Computed values

* hexagonal Na3Ba3BiP2 in P-6, #174: PBEsol density 4.581 g/cm³, mean distance to the nearest neighbour 3.156 Å, lattice constant a 8.119 Å, lattice constant c 4.775 Å, mean distance from P to its 9 nearest neighbours 3.204 Å, mean distance from Bi to its 9 nearest neighbours 3.427 Å
* monoclinic Bi4Sb4SeS5Te6 in Pm, #6: PBE+D3(BJ) density 6.786 g/cm³, mean distance to the nearest neighbour 2.921 Å, lattice constant a 7.183 Å, lattice constant b 4.147 Å, lattice constant c 19.27 Å, β of the conventional cell 97.17 °
* Sc3AlGaN5 in Cmcm: r²SCAN density 4.769 g/cm³, mean distance to the nearest neighbour 2.119 Å, lattice constant a 4.386 Å, lattice constant b 21.84 Å, lattice constant c 4.386 Å, mean distance from Ga to its 6 nearest neighbours 2.203 Å
* monoclinic InAl3Ga2N6 in Cm, #8: PBEsol density 5.034 g/cm³, mean distance to the nearest neighbour 1.918 Å, lattice constant a 16.68 Å, lattice constant b 3.193 Å, lattice constant c 5.194 Å, β of the conventional cell 90.16 °
* trigonal Cs3As2I9 in P-3m1, #164: r²SCAN density 4.590 g/cm³, mean distance to the nearest neighbour 3.096 Å, lattice constant a 8.318 Å, lattice constant c 10.21 Å, mean distance from As to its 6 nearest neighbours 2.899 Å
* cubic CaAg3 in Pm-3m, #221: PBE density 7.089 g/cm³, mean distance to the nearest neighbour 3.111 Å, lattice constant a 4.400 Å, mean distance from Ca to its 12 nearest neighbours 3.111 Å, mean distance from Ag to its 12 nearest neighbours 3.111 Å
* cubic FeNi in Pm-3m, #221: PBEsol density 8.619 g/cm³, mean distance to the nearest neighbour 2.429 Å, mean distance from Fe to its 8 nearest neighbours 2.429 Å, mean distance from Ni to its 8 nearest neighbours 2.429 Å; vs lab value: FeNi (tetrataenite, P4/mmm): density 8.28 g/cm³
* cubic ordered Al0.75In0.25N in Pm-3m, #221: PBEsol density 5.438 g/cm³, mean distance to the nearest neighbour 2.126 Å, lattice constant a 4.252 Å, mean distance from Al to its 6 nearest neighbours 2.126 Å, mean distance from In to its 6 nearest neighbours 2.126 Å
* monoclinic Na5InSe4 in P21/m, #11: PBEsol density 3.505 g/cm³, mean distance to the nearest neighbour 2.744 Å, lattice constant a 6.949 Å, lattice constant b 9.184 Å, lattice constant c 8.101 Å, β of the conventional cell 90.69 °
* tetragonal Mn2PtNi9 in P4/mmm, #123: PBE density 9.864 g/cm³, mean distance to the nearest neighbour 2.527 Å, lattice constant a 3.601 Å, lattice constant c 10.81 Å, mean distance from Mn to its 12 nearest neighbours 2.534 Å
* Co2CuS4 in Fd-3m: r²SCAN density 4.913 g/cm³, mean distance to the nearest neighbour 2.242 Å, lattice constant a 9.425 Å, mean distance from Co to its 4 nearest neighbours 2.248 Å, mean distance from Cu to its 4 nearest neighbours 2.239 Å; vs lab value: density 4.84 g/cm³ (carrollite), a = 9.46 Å (spinel)
* orthorhombic MgCu2ZnO4 in Pmmm, #47: PBEsol density 6.269 g/cm³, mean distance to the nearest neighbour 2.093 Å, lattice constant a 2.984 Å, lattice constant b 4.192 Å, lattice constant c 5.947 Å, mean distance from Mg to its 6 nearest neighbours 2.091 Å
* defect chalcopyrite ZnAl2Se4: PBE density 4.157 g/cm³, mean distance to the nearest neighbour 2.434 Å, lattice constant a 5.627 Å, lattice constant c 10.98 Å, mean distance from Al to its 4 nearest neighbours 2.425 Å; vs lab value: density 4.37 g/cm³ (direct experimental density, not x-ray), a = 5.503, c = 10.9 Å (defect chalcopyrite, 298 K)
* hexagonal AlB5N6 in P-62m, #189: rVV10 density 2.320 g/cm³, mean distance to the nearest neighbour 1.493 Å, lattice constant a 4.545 Å, lattice constant c 6.604 Å, mean distance from B to its 3 nearest neighbours 1.477 Å, mean distance from Al to its 3 nearest neighbours 1.733 Å
* LiNa2AgO2 in C2/c: PBE density 3.490 g/cm³, mean distance to the nearest neighbour 2.123 Å, lattice constant a 11.56 Å, lattice constant b 6.063 Å, lattice constant c 5.737 Å, β of the conventional cell 114.1 °
* trigonal Sr3CdIn2Al6Sb3 in P31m, #157: PBEsol density 4.572 g/cm³, mean distance to the nearest neighbour 2.796 Å, lattice constant a 7.734 Å, lattice constant c 7.938 Å, mean distance from In to its 4 nearest neighbours 2.701 Å, mean distance from Cd to its 4 nearest neighbours 2.633 Å
* monoclinic SnCSi10 in Cm, #8: PBE density 2.913 g/cm³, mean distance to the nearest neighbour 2.240 Å, lattice constant a 19.72 Å, lattice constant b 3.763 Å, lattice constant c 6.322 Å, β of the conventional cell 90.33 °
* monoclinic Ag3AuAs4O12 in C2, #5: PBE density 4.782 g/cm³, mean distance to the nearest neighbour 1.790 Å, lattice constant a 12.73 Å, lattice constant b 11.64 Å, lattice constant c 5.140 Å, β of the conventional cell 112.7 °
* In4SbAs3 in P-43m: PBEsol density 5.608 g/cm³, mean distance to the nearest neighbour 2.672 Å, lattice constant a 6.202 Å, mean distance from As to its 4 nearest neighbours 2.658 Å, mean distance from Sb to its 4 nearest neighbours 2.773 Å
* CsGeCl3 in P21/m: PBEsol density 3.175 g/cm³, mean distance to the nearest neighbour 2.561 Å, lattice constant a 5.963 Å, lattice constant b 7.069 Å, lattice constant c 8.066 Å, β of the conventional cell 106.4 °; vs lab value: CsGeCl3 (hexagonal): density 3.15 g/cm³ (298 K)
* orthorhombic SrCaAsH in Pmmm, #47: PBEsol density 3.594 g/cm³, mean distance to the nearest neighbour 2.602 Å, mean distance from Sr to its 2 nearest neighbours 2.409 Å, mean distance from Ca to its 2 nearest neighbours 2.476 Å
* Pt3Zn2Ni in C2/m: PBE density 15.10 g/cm³, mean distance to the nearest neighbour 2.652 Å, lattice constant a 8.175 Å, lattice constant b 3.972 Å, lattice constant c 5.376 Å, β of the conventional cell 102.6 °
* cubic Na3Au in Fm-3m, #225: r²SCAN density 4.645 g/cm³, mean distance to the nearest neighbour 3.137 Å, lattice constant a 7.245 Å, mean distance from Au to its 8 nearest neighbours 3.137 Å, mean distance from Na to its 8 nearest neighbours 3.137 Å
* Cd2Zn4S3Te2Se in Cm: r²SCAN density 5.103 g/cm³, mean distance to the nearest neighbour 2.453 Å, lattice constant a 13.72 Å, lattice constant b 4.123 Å, lattice constant c 11.70 Å, β of the conventional cell 115.7 °
* orthorhombic Zr2RuPtNi2Si4 in C222, #21: PBE density 7.910 g/cm³, mean distance to the nearest neighbour 2.451 Å, lattice constant a 5.429 Å, lattice constant b 10.08 Å, lattice constant c 5.433 Å, mean distance from Ru to its 4 nearest neighbours 2.325 Å
* monoclinic RbReN2F2 in C2/c, #15: PBEsol density 5.554 g/cm³, mean distance to the nearest neighbour 1.988 Å, lattice constant a 8.927 Å, lattice constant b 7.746 Å, lattice constant c 6.223 Å, β of the conventional cell 110.2 °
* triclinic ZrGeSi2N4O2 in P1, #1: PBE density 3.565 g/cm³, mean distance to the nearest neighbour 1.729 Å, lattice constant a 5.168 Å, lattice constant b 5.614 Å, lattice constant c 5.633 Å, mean distance from Ge to its 4 nearest neighbours 1.845 Å
* ilmenite MgTiO3: rev-vdW-DF2 density 3.862 g/cm³, mean distance to the nearest neighbour 1.908 Å, lattice constant a 5.072 Å, lattice constant c 13.91 Å, mean distance from Mg to its 3 nearest neighbours 2.050 Å; vs lab value: density 3.91 g/cm³ (298 K), a = 5.054, c = 13.898 Å (geikielite, ilmenite type, 299 K, X-ray diffraction)
* K3NaCu4Mo4N8 in I-4m2: PBE density 4.475 g/cm³, mean distance to the nearest neighbour 2.155 Å, lattice constant a 7.299 Å, lattice constant c 12.40 Å, mean distance from K to its 6 nearest neighbours 2.972 Å, mean distance from Na to its 6 nearest neighbours 2.785 Å
* Pd3Sb2Se2 in C2/m: PBE density 7.958 g/cm³, mean distance to the nearest neighbour 2.576 Å, lattice constant a 11.79 Å, lattice constant b 8.394 Å, lattice constant c 8.345 Å, β of the conventional cell 133.3 °
* monoclinic Sc4InB2N7 in Cm, #8: PBE density 4.150 g/cm³, mean distance to the nearest neighbour 1.869 Å, lattice constant a 13.45 Å, lattice constant b 3.017 Å, lattice constant c 8.388 Å, β of the conventional cell 103.1 °
* In2GaAlSb3As in Cm: PBE density 5.050 g/cm³, mean distance to the nearest neighbour 2.675 Å, lattice constant a 29.37 Å, lattice constant b 4.463 Å, lattice constant c 7.721 Å, β of the conventional cell 94.98 °